Computed values

formula  case  method  remark  result
α-cristobalite SiO2(101) with 4.9 single silanols per nm²  etch step (*O)Si(CH3)3 + HF(g) + H2O(g) → *OH + H2O(g) + SiF(CH3)3(g) (HF breaking the last Si-O back bond, with H2O as the proton's relay), 1.63 nm² cell  transition-state theory on r2SCAN+rVV10  this method missed its lab check on barriers  log10 of the rate constant of crossing the barrier in s⁻¹ (from the adsorbed state, 25 °C) -12.7; log10 of the rate constant of crossing the barrier in s⁻¹ (from the adsorbed state, 250 °C) -2.2; log10 of the rate constant of crossing the barrier in s⁻¹ (from the adsorbed state, 600 °C) 3.4
otherwise clean Ge(111)-2×2 with adatoms  reaction I* + H* → HI(g) (recombinative desorption) at an adatom and the nearest rest atom (Ge-I and Sn-H), slab model with a 1.66 nm² lateral cell  transition-state theory on r2SCAN+rVV10  this method missed its lab check on barriers; the products lie above the transition state; the saddle may be that of another motion  log10 of the rate constant of crossing the barrier in s⁻¹ (300 °C) 4.5; log10 of the rate constant of crossing the barrier in s⁻¹ (400 °C) 5.8; log10 of the rate constant of crossing the barrier in s⁻¹ (500 °C) 6.7
clean wurtzite ZnO(10-10) surface  reaction SiH2(NEt2)2 → SiH2(NEt2)* + NEt2* (dissociative adsorption), slab model with a 1.34 nm² lateral cell  transition-state theory on rev-vdW-DF2//r2SCAN+rVV10  r2SCAN+rVV10 missed its lab check on barriers; a higher saddle may lie on the way; crowded by its periodic images; the saddle may be that of another motion  log10 of the rate constant of crossing the barrier in s⁻¹ (from the adsorbed state, 100 °C) 1.5; log10 of the rate constant of crossing the barrier in s⁻¹ (from the adsorbed state, 200 °C) 4.0; log10 of the rate constant of crossing the barrier in s⁻¹ (from the adsorbed state, 300 °C) 5.6; log10 of the rate constant of crossing the barrier in s⁻¹ (from the adsorbed state, 400 °C) 6.7
clean Si(111)-2×2 adatom surface  reaction SiH2Br2(g) → SiH2Br* + Br* (dissociative adsorption; SiH2Br goes to the Si rest atom and Br to the Si adatom) at an adatom and the nearest rest atom (bare Si and bare Si), slab model with a 1.54 nm² lateral cell  transition-state theory on HSE06-D3(BJ)//r2SCAN+rVV10  r2SCAN+rVV10 missed its lab check on barriers; a lower path may exist  log10 of the rate constant of crossing the barrier in s⁻¹ (from the adsorbed state, 800 °C) 10.7; log10 of the rate constant of crossing the barrier in s⁻¹ (from the adsorbed state, 1000 °C) 11.0
otherwise clean Si(111)-2×2 with adatoms  reaction F* + H* → HF(g) (recombinative desorption) at an adatom and the nearest rest atom (Ge-F and Ge-H), 1.54 nm² cell  transition-state theory on HSE06-D3(BJ)//r2SCAN+rVV10  r2SCAN+rVV10 missed its lab check on barriers  log10 of the rate constant of crossing the barrier in s⁻¹ (400 °C) 0.1; log10 of the rate constant of crossing the barrier in s⁻¹ (600 °C) 3.2; log10 of the rate constant of crossing the barrier in s⁻¹ (800 °C) 5.1; log10 of the rate constant of crossing the barrier in s⁻¹ (1000 °C) 6.4
hydroxylated β-Ga2O3(010), with 5.8 terminal OH and 5.8 bridging OH per nm²  reaction O-SnMe(NMe2)2* + H2O → O-SnMe(NMe2)(OH)* + HNMe2 (co-reactant's ligand exchange; following O-H* + SnMe(NMe2)3 → O-SnMe(NMe2)2* + HNMe2; the grafted Sn is bonded to one O and one OH of the surface), 1.37 nm² cell  transition-state theory on r2SCAN+rVV10  this method missed its lab check on barriers; a higher saddle may lie on the way; the barrier may be largely the molecule's release from another site  log10 of the rate constant of crossing the barrier in s⁻¹ (from the adsorbed state, 300 °C) 5.8; log10 of the rate constant of crossing the barrier in s⁻¹ (from the adsorbed state, 400 °C) 6.7
clean TiO2(110) surface of rutile  reaction H2O → OH* + H* (dissociative adsorption), slab model with a 1.15 nm² lateral cell  transition-state theory on r2SCAN+rVV10  this method missed its lab check on barriers; sensitive to the slab's thickness  log10 of the rate constant of crossing the barrier in s⁻¹ (from the adsorbed state, 100 °C) 11.3; log10 of the rate constant of crossing the barrier in s⁻¹ (from the adsorbed state, 200 °C) 11.5; log10 of the rate constant of crossing the barrier in s⁻¹ (from the adsorbed state, 300 °C) 11.7; log10 of the rate constant of crossing the barrier in s⁻¹ (from the adsorbed state, 400 °C) 11.8
(100)-oriented δ-ZnCl2 surface  ligand transfer Cl* + Hacac → acac* + HCl, which hands acac to a top Zn atom (originally bonded to 4 Cl), periodic surface cell, 1.82 nm² in area  transition-state theory on ωB97M-V//r2SCAN+rVV10  r2SCAN+rVV10 missed its lab check on barriers; a lower path may exist  log10 of the rate constant of crossing the barrier in s⁻¹ (from the adsorbed state, 150 °C) -3.9; log10 of the rate constant of crossing the barrier in s⁻¹ (from the adsorbed state, 250 °C) -0.7; log10 of the rate constant of crossing the barrier in s⁻¹ (from the adsorbed state, 350 °C) 1.6